DFT results

| Formula | Space group | Functional | Result |
|---|---|---|---|
| intermetallic Mn2Fe2Pt4Ni5 | Cm, #8 | r2SCAN | density ρ 12.80 g cm⁻³; average distance from each atom to its closest neighbor 2.496 Å; lattice parameter a 13.42 Å; unit-cell parameter b 3.730 Å; unit-cell parameter c 9.485 Å; lattice angle β of the conventional cell 134.9 deg |
| AgAu3Hg4Se3S | P1 | PBEsol | density ρ 9.754 g cm⁻³; average distance from each atom to its closest neighbor 2.439 Å; lattice parameter a 6.246 Å; unit-cell parameter b 7.041 Å; unit-cell parameter c 7.385 Å; average distance from S to its 3 nearest neighbors 2.380 Å |